Calculated properties

a mean-field microkinetic model on rev-vdW-DF2 (worse than guessing on published processes) predicts that thermal ALD of Ni on Ni(111) using nickelocene followed by O₂ and then NH₃ (doses: 10 Pa for 2 s then 100 Pa for 10 s then 100 Pa for 10 s, with 5 s purges) (remark: this model missed its lab check; may miss an oxide, with no Hubbard U; the model has no sink for the precursor's carbon, so any that stays limits growth; saturation is unsure, as dense layers rebuild the surface; the precursor may go on decomposing, so the real window may end far lower; the film may be impure; the window has gaps) has a bottom of the ALD process temperature window, scan of 50–400 °C of 50 °C. a mean-field microkinetic model on rev-vdW-DF2 (worse than guessing on published processes) predicts that the Rh(acac)3–O₂–H₂ thermal ALD process for Rh on Rh(211) (doses: 10 Pa for 2 s then 100 Pa for 10 s then 100 Pa for 10 s, with 5 s purges, acac: acetylacetonate) (remark: this model missed its lab check; every site acts as a step edge in the model; the model has no sink for the precursor's carbon, so any that stays limits growth; saturation is unsure, as dense layers rebuild the surface; the precursor may go on decomposing, so the real window may end far lower; the film may be impure) has a bottom of the ALD process temperature window, scan of 50–400 °C of 100 °C. a mean-field microkinetic model on optB88-vdW//rev-vdW-DF2 (worse than guessing on published processes) gives plasma-free ALD of Co on Co(0001) from (EtCp)2Co with sequential O₂ and NH₃ pulses (doses: 10 Pa for 2 s then 100 Pa for 10 s then 100 Pa for 10 s, with 5 s purges) (remark: this model missed its lab check; the model has no sink for the precursor's carbon, so any that stays limits growth; saturation is unsure, as dense layers rebuild the surface) a bottom of the ALD process temperature window, scan of 50–400 °C of 300 °C.